Computed values

Crystal  System  Functional  Remark  Stable charge from the valence band maximum to the conduction band minimum of Si0.5Ge0.5 [e]
interstitial O near the interface of SiO2 on Si0.5Ge0.5(001) strained to Si  site in a-SiO2 at 2.4 Å from interface no. 1, coordinated by 2 Si in the 0 state and by 2 Si in the -2 state  TASK  one site in one model; shallow levels aren't counted; includes a wider rearrangement of the stack; its depth differs with its charge  -2